PBEsol run on ZrTaNi4 (F-43m, no. 216) finished: ΔEf = -0.32 eV atom⁻¹
LDA run on (100)-oriented Nb2S surface (P4/nmm, no. 129), 6.7 Å thin film finished: density of states within about 0.2 eV of the Fermi energy = 1.016 states/eV per atom